{"compound": "Cs4Na2PAs", "space_group": "P-6m2", "method": "HSE06", "theoretical E_gap [eV]": 0.92}